r2SCAN+rVV10 run on BaSr2CdBr8 in P2/m finished: energy separation between the two highest valence bands = 0.06 eV
r2SCAN+rVV10 run on TlHfSe2F in P21/m finished: energy separation between the two highest valence bands = 0.07 eV
r²SCAN run on Ra2PtH4 in I4/mmm finished: energy separation between the two highest valence bands = 0.17 eV
r²SCAN run on La2Ta2O7F2 in C2/m finished: energy separation between the two highest valence bands = 0.15 eV